Computed values

| crystal | space group | system | functional | remark | result |
|---|---|---|---|---|---|
| V_O near the a-Al₂O₃/a-InGa₃Zn₂O₈ interface | - | 1.1 Å into the amorphous InGa3Zn2O8 from interface 1 | r2SCAN | one site in one model; shallow levels aren't counted; a lower structure may be missing | equilibrium charge state over the entire bandgap of amorphous InGa₃Zn₂O₈ 2 e |
| Na₂CdPb | F-43m | r2SCAN structure | HSE06 | - | ρ₀λ product (constant mean free path approximation) 60.5 ×10⁻¹⁶ Ω m² |
| *CH₃CCH₂ → *CH₃CCH + *H over W(110) | - | - | harmonic transition-state theory on optB88-vdW//rev-vdW-DF2 | the same calculation in rev-vdW-DF2 missed its lab check on barriers; the saddle is mainly another motion than the bond's breaking | log10 k_fwd (s⁻¹) at 200 °C 12.4; log10 k_fwd (s⁻¹) at 300 °C 12.5; log10 k_fwd (s⁻¹) at 400 °C 12.6; base-10 logarithm of the per-site reverse rate constant in s⁻¹ at 300 °C and unit coverages 0.1 |
| the reaction CH3CH(CH2)NC(CH2)N* → CH3C(CH2)NC(CH2)N* + H* on Ni/Si-terminated NiSi(111) | - | - | rev-vdW-DF2 | this method missed its lab check; a much lower path may exist | activation energy (Ea) relative to the adsorbed reactant state 1.31 eV |
| amorphous ternary oxide containing indium and gallium in a mole ratio of 3 to 1 | - | In atom (bonded to 5 O at 2.07 to 2.32 Å) (the higher in coupling of 2 such), defect-free, quenched sample 4 | HSE06 on r²SCAN geometries | such values missed their lab check, which had only other elements; a learned potential made the glass | ¹¹⁵In nuclear quadrupole coupling constant (C_Q) 410 MHz |
| Pca2₁ HfO₂ with 75% Zr on the cation sites | - | stress-free, one quasi-random Zr24Hf8O64 cell, single domain, axis 1 the long one and 3 along the polarization as counted from fluorite | r²SCAN+rVV10 | not checked against measurements | elastic stiffness coefficient c44 (Voigt notation) 91 GPa; elastic stiffness coefficient c55 (Voigt notation) 93 GPa; elastic stiffness coefficient c66 (Voigt notation) 131 GPa |
| non-crystalline Al₂O₃ with 7.2 surface OH groups per square nanometer | - | Mo(CO)6 adsorbed on a full inhibitor layer of iodoethane (bound by EtI + H* → C2H5* + HI; 4.5 per nm²), less one molecule per cell,, 1.11 nm² cell, gas at 10 Pa | transition-state theory on optB88-vdW//r²SCAN+rVV10 | not checked against measurements; one patch of a glass that a learned potential made; the slab has a lower form; with estimated vibrations | log10(θ) at adsorption-desorption equilibrium for the intact molecule, 250 °C, reactions ignored -6.2 |
| non-crystalline SiO₂ with 4.1 surface OH groups per square nanometer | - | reaction O-H* + Ta(NMe2)5 → O-Ta(NMe2)4* + HNMe2 (Ta(NMe2)5 = pentakis(dimethylamido)tantalum) at a full inhibitor layer of acetic acid (bound by AcOH + OH* → C2H3O2* + H2O; 3.4 per nm²), less one molecule per cell,, 1.45 nm² cell, gas at 10 Pa | transition-state theory on r²SCAN+rVV10 | not checked against measurements; from a constrained structure, not a true saddle; one patch of a glass that a learned potential made; the slab has a lower form; with estimated vibrations | Arrhenius activation energy of the reaction from the adsorbed state at 250 °C 0.21 eV; log10(A / s⁻¹) for the reaction from the adsorbed state at 250 °C 12.7; log10[k(250 °C)/s⁻¹] for the adsorbed precursor state reacting 10.8; base-10 logarithm of the reactive sticking coefficient, 250 °C -4.4 |
| clean (0001) facet of Ru | - | trimethoxy(propyl)silane adsorbed, 1.01 nm² cell | r²SCAN+rVV10 | - | molecular ΔE_ads (negative for binding) -1.86 eV |
| interstitial H near the monoclinic HfO₂(001)/amorphous SiO₂ interface | - | 2.3 Å into the monoclinic HfO2 from interface 2, bonded to 1 O at charge +1, bonded to 2 Hf at charge -1 | TASK | one site in one model; shallow levels aren't counted; its depth differs with its charge | lowest-energy charge state with the Fermi level at the valence-band maximum of monoclinic HfO₂ 1 e; q_stable (EF at CBM of m-HfO₂) -1 e |
| the reaction MoO2(acac)2* → MoO2(CH3C(O)CC(CH3)O)(acac)* + H* on Mo(110) precovered with 9.1 H per nm² | - | 1.75 nm² cell, acac: acetylacetonate | RPBE//rev-vdW-DF2 | - | activation energy (Ea) relative to the adsorbed reactant state 0.68 eV; ETS relative to the gas-phase reactant -1.54 eV; transition-state destabilisation relative to the clean surface, both energies referenced to the gas (positive = less stable) 0.50 eV |
| a-Si₃N₄ with 4.3 NH₂/nm² and 4.3 NH/nm² | - | reaction CH3O3S* + H2 → MeSO3H + H* at a full inhibitor layer of methanesulfonic acid (bound by MeSO3H + NH2* → CH3SO3* + NH3; 3.4 per nm²), 1.16 nm² cell | rev-vdW-DF2//r²SCAN+rVV10 | r2SCAN+rVV10 missed its lab check on layers' densities and losses; its edge-sharing tetrahedra may be unusually reactive; one patch of a glass that a learned potential made; the slab has a lower form | transition-state energy relative to the adsorbed state 2.11 eV; saddle-point energy relative to the isolated reactants 2.04 eV; reaction energy from the separated reactants to the adsorbed products 0.89 eV; overall reaction energy, separated reactants to separated products 1.49 eV; product desorption energy 0.60 eV |
| symmetric (310)[001] tilt GB (Σ = 5) in L1_2-phase Al₃Sc decorated with B interstitials | - | 0.95 solute atoms per nm² | PBEsol + Landauer transport | the same calculation in r2SCAN missed its lab check on pure metals' clean boundaries; may not be converged | increase in resistance-area product over the clean boundary 0.13 fΩ m²; Sharvin-corrected specific resistance 1.88 fΩ m²; mean electron reflectivity 52.3 %; areal Landauer conductance 0.2775 ×10¹⁵ S/m² |
| dissociative electron attachment to gas-phase GeH₂I₂ yielding GeHI₂⁻ + H | - | - | CCSD(T)//ωB97X-D3(BJ) | not checked against measurements | thermodynamic threshold energy at 0 K 0.03 eV |
| RhAl | Pm-3m | substrate-free layer, 1.05 nm thick, parallel to the (110) plane, 5 atomic layers, with 8 N atoms/nm² adsorbed in an ordered layer on the top face | r2SCAN | magnetic here, unlike the bulk, perhaps spuriously; functionals differ widely on its moments; the adsorbed layer is unstable against desorbing as molecules | max. site magnetic moment 0.17 Bohr magnetons; lowest site magnetic moment (largest moment taken as positive) -0.01 Bohr magnetons; sum of local magnetic moments per 11-atom cell 0.26 Bohr magnetons |
| Zr₅Ir₃ | P6₃/mcm | r2SCAN structure | LAK + Boltzmann transport with a constant relaxation time | the same calculation in r2SCAN missed its lab check on Hall coefficients for a constant mean free path; so anisotropic that a polycrystal's value can lie far from the mean | weak-field ordinary Hall coefficient at 295 K with the magnetic field along the a axis 0.112 ×10⁻¹⁰ m³/C; ordinary weak-field Hall coefficient at 295 K with the field along the c axis (negative for electron-like carriers) -28.5 ×10⁻¹⁰ m³/C; directional mean of the ordinary Hall coefficient for ωcτ ≪ 1 at 295 K (RH < 0 for electrons) -9.44 ×10⁻¹⁰ m³/C |
| SiHCl₃/c-TaN(100), clean surface, distorted | - | coverage 0.65 per nm², intact | r²SCAN+rVV10 | partly dissociated, with a bond stretched by over 18%; the thin slab distorts; the surface is metastable, as it has a lower form; at best metastable, as a reacted form is lower in r2SCAN+rVV10 | net Bader charge of the adsorbate -1.21 e; work function shift upon adsorption 0.58 eV |
| YMg₄Cu | Cmmm | r2SCAN structure, axes c < a < b | r²SCAN + SOC + Boltzmann transport with a constant relaxation time | the same calculation in r2SCAN missed its lab check on Hall coefficients for a constant mean free path; a component's sign depends on the scattering that is assumed; so anisotropic that a polycrystal's value can lie far from the mean | weak-field ordinary Hall coefficient at 295 K with the magnetic field along the a axis -0.338 ×10⁻¹⁰ m³/C; normal Hall coefficient at 295 K (low field along b, negative for n-type conduction) 0.273 ×10⁻¹⁰ m³/C; ordinary weak-field Hall coefficient at 295 K with the field along the c axis (negative for electron-like carriers) -0.595 ×10⁻¹⁰ m³/C; directional mean of the ordinary Hall coefficient for ωcτ ≪ 1 at 295 K (RH < 0 for electrons) -0.220 ×10⁻¹⁰ m³/C |
| gas-phase reaction PdMe2(PMe3)2 → PdMe2(PMe3) + PMe3 | - | - | a collision-limit estimate on r²SCAN-D4//PBE0-D3(BJ) | not checked against measurements | log10 of the upper limit to the high-pressure-limit rate constant (s⁻¹) at 200 °C 4.3; log10 of the upper limit to the high-pressure-limit rate constant (s⁻¹) at 300 °C 7.0; log10 of the upper limit to the high-pressure-limit rate constant (s⁻¹) at 400 °C 8.9 |
| NHNH on Ir(111) | - | - | rev-vdW-DF2 | - | ΔZPE of adsorption 0.09 eV; net Bader charge of the adsorbate -0.17 e; work-function difference between the surface with and without the adsorbate, one adsorbate per 1.03 nm² -1.18 eV; maximum harmonic vibrational wavenumber of the adsorbate 3341 cm⁻¹ |
| ordered Sc₀.₁₂₅Al₀.₈₇₅N | Cm | Si atom occupying a N lattice site, an ordered alloy, on the 2a site with 4 Al neighbours at a mean 1.94 Å | DD-RSH-CAM | this method missed its lab check on levels | zero-phonon transition energy for hole capture by the q = -1 defect 3.27 eV; lattice reorganization energy λ (h⁺ capture, initial q = -1) 0.64 eV; avg. phonon energy (h⁺ capture at q = -1) 75 meV; lower bound to the Huang-Rhys S factor for hole capture at a centre in charge state -1 8.5; crossing-point barrier for nonradiative multiphonon hole capture by the center in charge state -1 2.70 eV; vertical emission energy for radiative hole capture by the -1 state 2.63 eV |
| acidic B–O hydrolysis by H₃O⁺(aq) in borosilicate glass modeled as the B(OH)₂–OSi(OH)₃ cluster | - | 3 further explicit waters, etchant at 1 mol/L, associative path | PBE0-D3(BJ)/SMD//B3LYP-D4 | this method missed its lab check; probably too high, as the hydronium must stay beside the bond | largest free energy barrier at 25 °C measured from the reactants or any preceding minimum 73.6 kJ/mol; base-10 logarithm of the per-bond Eyring rate in s⁻¹ at 25 °C and an etchant concentration of 1 mol L⁻¹ -0.1 |
| ordered Hf₀.₅Zr₀.₅O₂ | Pc | defect pair of interstitial O and a Ta atom occupying a Hf lattice site, polar orthorhombic phase, Hf and Zr in alternate (001) planes, charge +1, at a 3-fold site of O, C1 symmetry | r2SCAN | - | oxygen–oxygen bond distance in the defect centre 1.444 Å; total spin moment m_spin 0 Bohr magnetons |
| Cu2O(100) with 5.6 bridging OH per nm² (a model of copper's native oxide), carrying the product of O-H* + MoCl5 → O-MoCl4* + HCl | - | H2 adsorbed, 1.43 nm² cell | r²SCAN+rVV10 | - | closest H···Mo contact, H of the molecule to Mo of the surface 2.26 Å; Q_Bader(adsorbate) 0.02 e |
| gas-phase dissociative electron attachment e⁻ + Mo(O)EtCl → MoOCl⁻ + C2H5 | - | - | PBE0-D3(BJ)//ωB97X-D3(BJ) | not checked against measurements; a ground state's spin is unsure | thermodynamic threshold energy at 0 K 1.20 eV |
| atomic nickel adsorbed as a layer on Si-terminated NiSi₂(111) | - | 1.15 nm² cell | rev-vdW-DF2 | the surface itself rearranges; may be far too high, as forms that rebuild the surface were set aside | work function of the adsorbate-covered surface at 23.4 per nm² 4.83 eV; Δq_Bader per adsorbate (mean, negative for electron gain) at 23.4 nm⁻² -0.23 e |
| Ge-Ge bond scission by HF(aq) in Ge(SiH₃)₂(OH)-GeH₃ (a molecular model of SiGe) | - | 3 further explicit waters, etchant at 1 mol/L, direct path with no adduct | B3LYP-D4/C-PCM | this method missed its lab check; ωB97M-V's barriers for Ge and SiGe are far above those from measured etch rates | ΔG(lower → upper point) at T = 25 °C using the barrier-determining pair from ωB97M-V 144.7 kJ/mol |
| isolated system of one neutral scandium atom and one neutral gold atom | - | lowest electronic state found, classical scattering by the repulsive part of the potential, Au striking Sc at rest, by laboratory energy | scalar-relativistic r²SCAN | not checked against measurements | nuclear stopping cross-section εn at an incident energy of 538 eV 705 eV Å²; nuclear stopping cross-section εn at an incident energy of 1614 eV 1350 eV Å²; nuclear stopping cross-section εn at an incident energy of 5381 eV 2530 eV Å²; nuclear stopping cross-section εn at an incident energy of 16144 eV 4050 eV Å² |
| H-terminated Si(100)-(2×1) (one H per dimer atom) | - | etch step (*Si)2(*SiH)SiF + HF(g) + H2O(g) → (*Si)2SiF2 + *SiH2 + H2O(g) (HF breaking the Si-Si dimer bond, with H2O as the proton's relay; biaxially strained by -2%), 1.14 nm² cell | HSE06-D3(BJ)//r²SCAN+rVV10 with a ωB97M-V cluster correction | r2SCAN+rVV10 missed its lab check on barriers | ΔE‡ relative to the adsorbed reactants 1.14 eV; ΔETS vs. isolated reactants 0.42 eV; backward barrier from the surface-bound products 2.15 eV |
| the aqueous cleavage of the Si-N bond of Si(NH2)2F-NHSiH3 (a cluster model of silicon nitride) by water (helped by acetic acid) | - | 3 further explicit waters, etchant at 1 mol/L, associative path | ωB97M-V/SMD//B3LYP-D4 | this method missed its lab check | ΔE_elec of the reactant complex vs. separated reactants -41.2 kJ/mol; electronic energy change from the separated reactants to the first transition state (forming the Si-O bond) -40.5 kJ/mol; ΔEel (separated reactants → INT1 adduct) -66.4 kJ/mol; electronic energy of the hydrogen-transfer transition state (TS2) referenced to the infinitely separated reactants -58.7 kJ/mol; relative electronic energy of the second intermediate (adduct, separated reactants set to zero) -101.7 kJ/mol; electronic energy of the hydrogen-transfer transition state (TS3) referenced to the infinitely separated reactants -70.9 kJ/mol |
| Al | Fm-3m | Cu_Al-H_i pair, 108-site supercell, 3.27 Å apart, sharing 2 host neighbours, H beside 4 Al | r2SCAN | - | change in relaxation volume upon pair formation 0.0 Å³; maximum host-atom displacement 0.13 Å; partial charge on copper from Bader analysis -0.84 e; nearest Cu–Al separation 2.75 Å; offset Δr(Cu) from the lattice site 0.03 Å; partial charge on hydrogen from Bader analysis -1.17 e |
| hexagonal La2O3 | P-3m1 | Sb on La's site, in its lowest form at each charge | DD-r²SCAN | not checked against measurements | defect relaxation volume in charge state -2 at EF = E_VBM 18.0 Å³; relaxation volume ΔV_rel of the -2 charge state, Fermi energy at the conduction band edge 17.0 Å³; formation energy shift per percent of tensile biaxial (001) strain, q = -2, at EF = EV -257 meV/%; rate of change of the formation energy with uniaxial-stress tensile strain along [100], q = -2, Fermi energy at the valence band edge, lowest value over orientations -103 meV/%; upper limit over orientations of the formation energy vs. tensile strain slope, uniaxial stress along [100], charge -2, Fermi energy at the valence band edge -16 meV/% |